Calculated properties

At the PBEsol level, trigonal Ti$_5$Co$_7$ intermetallic (space group #164) shows a density of electronic states g(E) within roughly 0.4 eV on either side of the Fermi level of 1.312 states/eV per atom, a spin polarisation in the vicinity of the Fermi level of -6.87 %, a VRH shear modulus G of 83.52 GPa, a Young's modulus E in the Hill approximation of 220.6 GPa, a C$_{11}$ of 345.7 GPa and a C$_{12}$ of 115.6 GPa.
At the r²SCAN+D3(BJ)-ATM level, the (11-20) surface of Ta4GaAlC2 (space group P-6m2) (6.2 Å film) shows a work function of 3.78 eV.
According to LDA, monoclinic ordered Al$_2$Se$_{0.5}$S$_{2.5}$ (space group #8) has a ΔE$_f$ of -1.17 eV/atom.
According to HSE06, triclinic beryllium cadmium mercury sulfide BeCdHg$_3$S$_5$ (space group #1) has a ΔE$_f$ of -0.48 eV/atom.
At the r²SCAN level, a Se substitutional on As (Se$_{\mathrm{As}}$) in monoclinic AlAs$_2$Ga$_2$P (space group #8) (1 in 10) shows a length of lattice vector a of 6.865 Å, a b of 11.91 Å, a lattice parameter c of 3.958 Å, an average nearest-neighbor distance at the 4-coordinate dopant site of 2.551 Å and a relative variation of the volume per atom of 0.473 %.
According to PBEsol, a (010)-oriented surface of orthorhombic CaMg$_5$Cu$_2$ intermetallic (space group #71) (4.1 Å film) has a surface energy σ of 0.83 J/m^2.
At the LDA level, a (110)-oriented surface of tetragonal Ti$_2$Rh intermetallic (space group #139) (10.7 Å film) shows a work function of 4.36 eV.
At the r²SCAN+rVV10 level, Ti3FeCoIr (space group I4/mmm) shows a density of electronic states g(E) within roughly 0.4 eV on either side of the Fermi level of 0.529 states/eV per atom, a spin polarisation in the vicinity of the Fermi level of 48.23 % and a maximum atom-resolved spin moment of 1.577 μ_B.
At the PBEsol level, a Mg substitutional on Fe (Mg$_{\mathrm{Fe}}$) in cubic cobalt iron silicide Co$_2$FeSi (space group #225) (1 in 8) shows a length of lattice vector a of 5.563 Å, an average nearest-neighbor distance at the 8-coordinate dopant site of 2.466 Å and a relative variation of the volume per atom of 0.829 %.
According to PBEsol, orthorhombic zirconium platinum silicide Zr$_2$Pt$_3$Si$_4$ (space group #64) has a ΔE$_f$ of -0.95 eV/atom.
According to PBEsol, a (100)-oriented surface of orthorhombic ordered Mg$_{0.4}$Zn$_{0.6}$S (space group #44) (5.8 Å film) has a surface energy σ of 0.59 J/m^2.
According to HSE06, a (110)-oriented surface of monoclinic Ta$_3$Mo$_8$ intermetallic (space group #12) (8.3 Å film) has a computed band gap of 0.00 eV.
At the sX-LDA level, the (100) surface of IrAl3 (space group Pnma) (10.6 Å film) shows a computed band gap of 0.00 eV.
At the HSE06+D3(BJ) level, a sheet of CuAs2Se (space group P3m1) (2 layers) shows a density of electronic states g(E) within roughly 0.2 eV on either side of the Fermi level of 0.305 states/eV per atom.
At the SOGGA level, tetragonal lithium manganese antimonide LiMnSb (space group #129) shows a maximum atom-resolved spin moment of 3.900 μ_B.
According to r²SCAN, a Nb substitutional on Al (Nb$_{\mathrm{Al}}$) (site 2 of 2) in monoclinic calcium aluminum oxide CaAl$_2$O$_4$ (space group #11) (1 in 8) has a total magnetization of the cell of 2 μ_B.
At the r²SCAN+rVV10 level, a Mg substitutional on W (Mg$_{\mathrm{W}}$) in rhombohedral barium tungsten oxide Ba$_3$W$_2$O$_9$ (space group #167) (1 in 4) shows a ΔE$_{sub}$ of 9.09 eV.
According to PBEsol+D3, a neutral vacancy (V$_{\mathrm{C}}$) (site 4 of 4) in M-carbon (C) (32-atom cell, from the pure elements) (remark: doubtful: it includes the strain energy of another functional's geometry) has a formation energy of 6.79 eV.
At the PBEsol level, orthorhombic Ag$_2$SbSeTe$_2$ (space group #36) shows a V/N of 28.7 Å³/atom.
At the PBEsol level, a (11-20)-oriented surface of trigonal ordered Ba$_{0.5}$Ca$_{0.5}$AuAs (space group #164) (8.9 Å film) shows a surface energy σ of 0.81 J/m^2.
At the HSE06+D3(BJ) level, a P substitutional on N (P$_{\mathrm{N}}$) (site 1 of 3) in monoclinic ClN$_5$S$_5$ (space group #15) (1 in 20) (remark: doubtful: it includes the strain energy of another functional's geometry) shows a ΔE$_{sub}$ of 0.16 eV.
According to PBEsol, CoPtNi2Al4 (space group P4mm) has a minimum optical phonon frequency ω$_{min}$ at the Γ point (imaginary modes negative) of 78.88 cm⁻¹.
At the r²SCAN+rVV10 level, a (100)-oriented surface of monoclinic Fe$_3$Pt$_4$Ni$_2$ intermetallic (space group #12) (7.8 Å film) shows a density of electronic states g(E) within roughly 0.2 eV on either side of the Fermi level of 0.687 states/eV per atom and a maximum atom-resolved spin moment of 3.322 μ_B.
According to HSE06, the (100) surface of Cd2ZnSeTe2 (space group Cmc21) (13.2 Å film) has a computed E$_g$^dir of 2.223 eV.
At the HSE06 level, the (010) surface of CoAsS (space group Pmn21) (18.1 Å film) shows a density of electronic states g(E) within roughly 0.2 eV on either side of the Fermi level of 0.082 states/eV per atom.
At the GAM level, a neutral Nb-on-Rh antisite defect (Nb$_{\mathrm{Rh}}$) in cubic ScNbRuRh intermetallic (space group #216) (32-atom cell, from the pure elements) shows a formation energy of 0.91 eV.
At the HSE06 level, a Rh substitutional on W (Rh$_{\mathrm{W}}$) (6-fold site) in alpha-La$_2$O$_9$W$_2$ (1 in 4) shows a ΔE$_{sub}$ of 8.54 eV.
At the PBEsol+DMFT level, tetragonal As$_2$La$_2$O$_2$TiZn (space group #115) shows a largest screened d-shell local moment in the paramagnetic phase of 0.486 μ_B, a highest instantaneous on-site magnetic moment of the d electrons of 1.697 μ_B and an effective mass enhancement of 1.349.
At the PBEsol level, an In substitutional on Ir (In$_{\mathrm{Ir}}$) (site 1 of 3) in tetragonal lanthanum iridium nickel germanide La$_2$Ir$_4$NiGe$_3$ (space group #115) (1 in 12) shows a density of electronic states g(E) within roughly 0.4 eV on either side of the Fermi level of 0.712 states/eV per atom.
According to PET-OMat-S (machine-learned potential), monoclinic AlGa$_3$Pd$_3$Sr$_2$Zn (space group #8) has a VRH shear modulus G of 16.53 GPa, a Young's modulus E in the Hill approximation of 45.95 GPa, an ω$_{max}$(Γ) of the simulation cell of 259.4 cm⁻¹, a ΔE$_{mix}$ vs. P-4m2 Sr$_2$Pd$_3$ZnGa$_4$ and P-4m2 Sr$_2$Pd$_3$ZnAl$_4$ of -1.098 meV atom⁻¹, a ν$_{VRH}$ of 0.390 and a polycrystalline longitudinal sound velocity of 3.792 km s⁻¹.
At the HISS level, the (100) surface of Mn3Ga2Al2 (space group C2/m) (12.1 Å film) shows a work function of 4.57 eV.
At the HSE12 level, a (110)-oriented surface of monoclinic NbPt$_4$Pd$_2$ intermetallic (space group #12) (10.7 Å film) (remark: doubtful: it includes the strain energy of another functional's geometry) shows a surface energy σ of 1.97 J/m^2.